DFT results

Ti2FeNi [P4/mmm] by r2SCAN => real permittivity ε′ at 633 nm 6.0, imaginary permittivity ε″ at 633 nm 20
Au5In3 [Cmmm] by r2SCAN => real permittivity ε′ at 633 nm -22, imaginary permittivity ε″ at 633 nm 16
La3P2S [Immm] by r²SCAN+rVV10 => real permittivity ε′ at 633 nm 8.2, imaginary permittivity ε″ at 633 nm 3.3
MgTi3N4 [Cmmm] by r2SCAN => real permittivity ε′ at 633 nm 1.0, imaginary permittivity ε″ at 633 nm 2.8
La4SbTeS2 [Imma] by r²SCAN+rVV10 => real permittivity ε′ at 633 nm 3.3, imaginary permittivity ε″ at 633 nm 3.9
NpAs2 (neptunium diarsenide) [P4/nmm] by r2SCAN => real permittivity ε′ at 633 nm 2.6, imaginary permittivity ε″ at 633 nm 17
Sr2Rh3PdAs4 [P-4m2] by r2SCAN => real permittivity ε′ at 633 nm -4.1, imaginary permittivity ε″ at 633 nm 8.6
Y2PtSi3 [P6/mmm] by r2SCAN => real permittivity ε′ at 633 nm 10, imaginary permittivity ε″ at 633 nm 24